Crystal, Symmetry, Method, Formation enthalpy [eV/atom]
Zr2AlGe, P21/m, DFT (r2SCAN), -0.8
ScMoO₂, P2/c, r2SCAN+rVV10, -2.4
MgTeO₄, P2₁/c, DFT (r2SCAN), -1.8
Bi2OF4, C2/c, DFT (r2SCAN), -2.3
Li₃Cu₁₃, Amm2, DFT (r2SCAN), 0.0
Bi₇Ga₁₆TaS₃₂, I4, r2SCANh, -0.7
Y₁₆Al₁₅RhO₄₈, P-1, r2SCAN0, -3.6
chalcopyrite AgAlS₂, -, hybrid DFT (HSE06), -0.9